Calculated properties

monoclinic HfO2 (space group P21/c), C on O's site next to S on O's site, charge +1, spin 1/2, on the O site with 3 Hf at a mean 2.08 Å and the O site with 3 Hf at a mean 2.08 Å, about C1 symmetry, nucleus: O with 3 Hf at 2.04 to 2.16 Å, 3.93 Å from the atom with the most spin; DFT-HSE06; principal ¹⁷O hyperfine value (smallest in size): -2.55 MHz; principal ¹⁷O hyperfine value (middle in size): -2.65 MHz; principal ¹⁷O hyperfine value (largest in size): -12.6 MHz; core-polarization part of the isotropic ¹⁷O hyperfine coupling: 2.71 MHz
ZrHfO4 (space group Pc, No. 7), yttrium-on-zirconium substitution complexed with an yttrium-on-zirconium substitution, polar orthorhombic phase, Hf and Zr in alternate (001) planes, charge -1, spin 1/2, about C1 symmetry, nucleus: O with 2 Hf at 2.10 to 2.17 Å, 1 O at 2.38 Å and 1 Y at 2.40 Å, with the most spin; DFT-HSE06 (remark: this charge is never the stable one); principal ¹⁷O hyperfine value (smallest in size): 55.3 MHz; principal ¹⁷O hyperfine value (middle in size): 56.7 MHz; principal ¹⁷O hyperfine value (largest in size): -262 MHz; core-polarization part of the isotropic ¹⁷O hyperfine coupling: 90.6 MHz
α-quartz SiO2 (space group P3221), P on Si's site next to Zr on Si's site, charge 0, spin 1/2, about C1 symmetry, nucleus: O with 1 P at 1.58 Å and 1 Zr at 1.99 Å, 1.58 Å from the atom with the most spin; DFT-HSE06 (remark: this charge is never the stable one); principal ¹⁷O hyperfine value (smallest in size): -6.68 MHz; principal ¹⁷O hyperfine value (middle in size): -6.94 MHz; principal ¹⁷O hyperfine value (largest in size): -17.0 MHz; core-polarization part of the isotropic ¹⁷O hyperfine coupling: 2.06 MHz
monoclinic ZrO2 (space group P21/c), Pb on Zr's site, charge -1, spin 1/2, about C1 symmetry, nucleus: O with 2 Zr at 1.99 to 2.10 Å and 1 Pb at 2.17 Å, 2.17 Å from the atom with the most spin; DFT-HSE06 (remark: this charge is never the stable one); principal ¹⁷O hyperfine value (smallest in size): -44.3 MHz; principal ¹⁷O hyperfine value (middle in size): -44.6 MHz; principal ¹⁷O hyperfine value (largest in size): -93.5 MHz; core-polarization part of the isotropic ¹⁷O hyperfine coupling: 13.3 MHz
tetragonal TiSrO3 (space group I4/mcm, No. 140), molybdenum-on-titanium substitution, charge 0, spin 1, about C4h symmetry, nucleus: O with 2 Ti at 1.92 to 1.98 Å and 3 Sr at 2.75 to 2.77 Å, 4.37 Å from the atom with the most spin, mean of 8 alike; DFT-HSE06 (remark: some of the distortion may be the host's own); principal ¹⁷O hyperfine value (smallest in size): 0.01 MHz; principal ¹⁷O hyperfine value (middle in size): 0.05 MHz; principal ¹⁷O hyperfine value (largest in size): -0.57 MHz; core-polarization part of the isotropic ¹⁷O hyperfine coupling: -0.02 MHz
α-Al2O3, fluorine-on-oxygen substitution complexed with a nitrogen-on-oxygen substitution, charge -1, spin 1/2, about C1 symmetry, nucleus: O with 4 Al at 1.82 to 2.11 Å, 2.11 Å from the atom with the most spin; DFT-HSE06 (remark: this charge is never the stable one); principal ¹⁷O hyperfine value (smallest in size): -84.1 MHz; principal ¹⁷O hyperfine value (middle in size): -84.5 MHz; principal ¹⁷O hyperfine value (largest in size): -100 MHz; core-polarization part of the isotropic ¹⁷O hyperfine coupling: 2.57 MHz
MgO (space group Fm-3m), Ga on Mg's site next to N on O's site, charge -1, spin 1/2, about C4v symmetry, nucleus: O with 5 Mg at 1.97 to 2.08 Å, 2.49 Å from the atom with the most spin; DFT-HSE06 (remark: this charge is never the stable one); principal ¹⁷O hyperfine value (smallest in size): -141 MHz; principal ¹⁷O hyperfine value (middle in size): -141 MHz; principal ¹⁷O hyperfine value (largest in size): -184 MHz; core-polarization part of the isotropic ¹⁷O hyperfine coupling: 8.97 MHz
cubic Y2O3, zirconium-on-yttrium substitution, charge 0, spin 1/2, on the Y site with 6 O at a mean 2.28 Å, about C3 symmetry, nucleus: O with 1 Zr at 2.17 Å and 3 Y at 2.26 to 2.32 Å, 2.17 Å from the atom with the most spin, mean of 3 alike; DFT-HSE06; principal ¹⁷O hyperfine value (smallest in size): -2.83 MHz; principal ¹⁷O hyperfine value (middle in size): -2.95 MHz; principal ¹⁷O hyperfine value (largest in size): -13.8 MHz; core-polarization part of the isotropic ¹⁷O hyperfine coupling: 1.86 MHz
rutile GeO2, iron-on-germanium substitution, charge 0, spin 1, about D2h symmetry, nucleus: O with 3 Ge at 1.88 to 1.91 Å, 3.93 Å from the atom with the most spin, mean of 8 alike; DFT-HSE06; principal ¹⁷O hyperfine value (smallest in size): -0.11 MHz; principal ¹⁷O hyperfine value (middle in size): -0.14 MHz; principal ¹⁷O hyperfine value (largest in size): -1.06 MHz; core-polarization part of the isotropic ¹⁷O hyperfine coupling: 0.11 MHz
rutile TiO2 (space group P42/mnm), Ir on Ti's site, charge +2, spin 3/2, about D2h symmetry, nucleus: O with 1 Ir at 1.90 Å and 2 Ti at 2.06 Å, 1.9 Å from the atom with the most spin, mean of 4 alike; DFT-HSE06; principal ¹⁷O hyperfine value (smallest in size): -7.02 MHz; principal ¹⁷O hyperfine value (middle in size): 8.36 MHz; principal ¹⁷O hyperfine value (largest in size): -22.0 MHz; core-polarization part of the isotropic ¹⁷O hyperfine coupling: 12.0 MHz
cassiterite (SnO2), osmium-on-tin substitution, charge +1, spin 3/2, about D2h symmetry, nucleus: O with 3 Sn at 2.05 to 2.08 Å, 3.79 Å from the atom with the most spin, mean of 4 alike; DFT-HSE06; principal ¹⁷O hyperfine value (smallest in size): -2.24 MHz; principal ¹⁷O hyperfine value (middle in size): -2.65 MHz; principal ¹⁷O hyperfine value (largest in size): -3.98 MHz; core-polarization part of the isotropic ¹⁷O hyperfine coupling: 0.50 MHz
bixbyite In2O3, osmium-on-indium substitution, charge +2, spin 3/2, on the In site with 6 O at a mean 2.18 Å, about S6 symmetry, nucleus: O with 4 In at 2.16 to 2.21 Å, 4.49 Å from the atom with the most spin, mean of 6 alike; DFT-HSE06; principal ¹⁷O hyperfine value (smallest in size): 0.02 MHz; principal ¹⁷O hyperfine value (middle in size): -0.23 MHz; principal ¹⁷O hyperfine value (largest in size): -0.64 MHz; core-polarization part of the isotropic ¹⁷O hyperfine coupling: 0.13 MHz
beta-Ga2O3 (space group C2/m), In on Ga's site next to Li on Ga's site, charge -1, spin 1/2, on the Ga site with 4 O at a mean 1.84 Å and the Ga site with 6 O at a mean 2.00 Å, about C1 symmetry, nucleus: O with 3 Ga at 1.85 to 1.95 Å, 2.76 Å from the atom with the most spin; DFT-HSE06; principal ¹⁷O hyperfine value (smallest in size): 0.66 MHz; principal ¹⁷O hyperfine value (middle in size): 0.76 MHz; principal ¹⁷O hyperfine value (largest in size): -10.3 MHz; core-polarization part of the isotropic ¹⁷O hyperfine coupling: 2.70 MHz
hexagonal La2O3 (space group P-3m1), F on O's site next to Zr on La's site, charge +1, spin 1/2, on the O site with 6 La at a mean 2.73 Å, about C1 symmetry, nucleus: O with 1 Zr at 2.16 Å and 3 La at 2.49 to 2.64 Å, 2.16 Å from the atom with the most spin; DFT-HSE06; principal ¹⁷O hyperfine value (smallest in size): -12.7 MHz; principal ¹⁷O hyperfine value (middle in size): -12.7 MHz; principal ¹⁷O hyperfine value (largest in size): -18.0 MHz; core-polarization part of the isotropic ¹⁷O hyperfine coupling: 0.75 MHz
hafnon (HfSiO4), copper-on-hafnium substitution, charge 0, spin 3/2, about Cs symmetry, nucleus: O with 1 Si at 1.62 Å, 1 Cu at 2.18 Å and 1 Hf at 2.21 Å, 2.18 Å from the atom with the most spin, mean of 2 alike; DFT-HSE06 (remark: a lower, rearranged state exists; the ground state is unsure); principal ¹⁷O hyperfine value (smallest in size): -12.6 MHz; principal ¹⁷O hyperfine value (middle in size): -13.6 MHz; principal ¹⁷O hyperfine value (largest in size): -24.2 MHz; core-polarization part of the isotropic ¹⁷O hyperfine coupling: 3.12 MHz
ZnGaInO4 (space group P2/m, No. 10), technetium-on-gallium substitution, Ga and Zn ordered in rows, charge +1, spin 3/2, about Cs symmetry, nucleus: O with 1 Tc at 1.89 Å and 2 Zn at 2.02 Å, 1.89 Å from the atom with the most spin; DFT-HSE06; principal ¹⁷O hyperfine value (smallest in size): -6.75 MHz; principal ¹⁷O hyperfine value (middle in size): 8.96 MHz; principal ¹⁷O hyperfine value (largest in size): -10.4 MHz; core-polarization part of the isotropic ¹⁷O hyperfine coupling: 4.89 MHz